Simulation summary

compound & space group & system & functional & remark & result \\
\hline
rutile TiO2 & P42/mnm & Y on Ti's site & DD-RSH-CAM & this method missed its lab check & transition level above valence band (+1/-1) 0.94 eV; transition level below conduction band (+1/-1) 3.15 eV \\
cubic diamond (carbon) & - & gadolinium at a substitutional site (Gd$_{\mathrm{C}}$), BTE-RTA, T = 300 K, q = -1, n$_{def}$ = 1e20 cm⁻³, carrier-phonon scattering not included & r²SCAN + T-matrix and Boltzmann transport & this method missed its lab check on dopants that give free carriers & phonon frequency (below which 50% of the heat is carried) 13 THz; phonon mean free path (below which 50% of the heat is carried) 110 nm \\
amorphous In-Ga-Zn-O (In:Ga:Zn = 3:1:1) & - & O atom (bonded to 4 In at 2.11 to 2.40 Å), defect-free, melt-quenched sample 3 & r²SCAN & such values missed their lab check; a learned potential made the glass & quadrupole coupling C_Q of ¹⁷O 3.03 MHz; field-gradient asymmetry η 0.34 \\
hydroxyl-covered monoclinic HfO$_2$(-111) with OH densities of 2.3 nm⁻² (terminal) and 2.3 nm⁻² (bridging) & - & As atom (bonded to 3 H, and to Hf of the surface) of intact adsorbed AsH3, adsorbed at a surface density of 0.76 × 10¹⁴ per cm² & PBEsol ΔSCF on r²SCAN+rVV10 geometries & not checked against measurements & core-level As 3d5/2 binding-energy shift (relative to As bonded to 3 H in gaseous AsH3) -0.88 eV \\